Calculated properties

crystal & symmetry & case & theory & remark & result \\
\hline
N on O's site in amorphous In-Ga-Zn oxide (In:Ga:Zn = 2:1:3) & - & at an O site originally bonded to Ga at 1.86 Å, Zn at 1.95 Å, Ga at 1.95 Å & r²SCAN & a learned potential made the glass; not checked against measurements, and a related check on crystals missed; a single hole may be bound too weakly; one site in one model & donor ionization energy (1+/0) 0.11 eV; (1+/0) CTL above the VBM 1.01 eV \\
N-site Ag substitutional in a freestanding hexagonal BN sheet & - & - & HSE & the conduction band edge is a weakly bound state; such values missed their lab check & (2+/1+) CTL below the CBM 6.32 eV; donor ionization energy (1+/0) 4.30 eV \\
oxygen vacancy (V_O) in amorphous tin zinc oxide with Sn:Zn = 1:1 & - & 3-site average, 2 Sn + 2 Zn around O & HSE & a learned potential made the glass; not checked against measurements; the RPA puts such levels lower in energy; some of its traps are shallow in r2SCAN, and may ionise in a larger cell & (2+/0) CTL below the CBM -0.26 eV; Ec − E(+2/0), both charge states taken after any downhill hop -0.34 eV; ε(+2/0) referenced downward from E_CBM, both charge states constrained to one site 0.06 eV \\
wurtzite InN & P63mc & interstitial B & r2SCAN with HSE06 band edges + a hydrogenic model with r2SCAN's band mass & an unsure finite-size correction; a lower state may be missing; this method missed its lab check & (2+/1+) CTL below the CBM 0.02 eV; donor ionization energy (1+/0) 0.01 eV \\
O interstitial defect in a low-density amorphous InGaZnO4 network (5.53 g cm⁻³) & - & at a site where it rests at charge 0 as a peroxide ion, with O bonded to Zn at 1.89 Å, In at 2.10 Å, and O bonded to Ga at 1.88 Å, Zn at 2.13 Å & DD-PBE0 & a learned potential made the glass; not checked against measurements, and a related check on crystals missed; one site in one model & (0/2-) CTL below the CBM 1.54 eV; (0/2-) CTL above the VBM 1.98 eV \\
N on O's site in amorphous In-Zn oxide (In:Zn = 1:2) & - & at an O site originally bonded to Zn at 1.94 Å, In at 2.17 Å, In at 2.17 Å, Zn at 2.32 Å & r²SCAN & a learned potential made the glass; not checked against measurements, and a related check on crystals missed; a single hole may be bound too weakly; one site in one model; includes a lasting rearrangement of the glass & donor ionization energy (1+/0) 0.82 eV; (0/1-) CTL below the CBM 0.14 eV; (1+/0) CTL above the VBM 0.20 eV; acceptor ionization energy (0/1-) 0.88 eV \\
O interstitial in an amorphous In-Zn mixed oxide (In:Zn = 1:3 by moles of metal) & - & at a site where it rests at charge 0 as a peroxide ion, with O bonded to Zn at 2.01 Å, Zn at 2.09 Å, In at 2.21 Å, and O bonded to Zn at 1.97 Å, In at 2.15 Å & HSE06 (relaxed in HSE06) & a learned potential made the glass; not checked against measurements, and a related check on crystals missed; one site in one model & (0/1-) CTL below the CBM 0.04 eV; (1-/2-) CTL below the CBM 0.90 eV; (0/2-) CTL above the VBM 1.71 eV; acceptor ionization energy (0/1-) 2.15 eV; (1-/2-) CTL above the VBM 1.28 eV \\
H interstitial in amorphous In-Sn-Zn-O (In:Sn:Zn = 1:1:1) & - & structure 6, 150 atoms per cell & r²SCAN & a learned potential made the glass; not checked against measurements; the RPA puts such levels lower in energy; the trap may ionise in a larger cell & E_CBM − ε(+1/-1), each charge state in its own ground-state site -0.91 eV \\
H interstitial in amorphous In-Si-Zn-O (In:Si:Zn = 3:1:2) & - & site-averaged value & HSE & a learned potential made the glass; not checked against measurements; the RPA puts such levels lower in energy; some of its traps are shallow in r2SCAN, and may ionise in a larger cell & (1+/1-) CTL below the CBM -0.55 eV; Ec − E(+1/-1), both charge states taken after any downhill hop -0.55 eV \\
interstitial O2 molecule in amorphous In-Ga-Zn oxide (In:Ga:Zn = 1:1:2) & - & next to a void, where at charge 0 it settles as molecular O2 in the triplet state, both O atoms lacking bonds to metal cations & HSE06 (relaxed in HSE06) & a learned potential made the glass; not checked against measurements, and a related check on crystals missed; one site in one model; includes a lasting rearrangement of the glass & (0/2-) CTL below the CBM 0.60 eV; (0/1-) CTL below the CBM 0.67 eV; (1-/2-) CTL below the CBM 0.54 eV \\
O interstitial in amorphous In-Ga-Zn-O (In:Ga:Zn = 3:1:1) & - & at a site where it rests at charge 0 as a peroxide ion, with O bonded to Zn at 2.00 Å, In at 2.19 Å, In at 2.21 Å, and O bonded to In at 2.33 Å, In at 2.42 Å, Zn at 2.50 Å, In at 2.55 Å & r²SCAN & a learned potential made the glass; not checked against measurements, and a related check on crystals missed; a single hole may be bound too weakly; one site in one model; includes a lasting rearrangement of the glass & (1-/2-) CTL below the CBM 0.52 eV; (1-/2-) CTL above the VBM 0.54 eV \\
alpha-AlF3 & R-3c & Sb on Al's site & HSE & a charge may not be stable; the host's gap may be too narrow & (2-/3-) CTL below the CBM 0.09 eV \\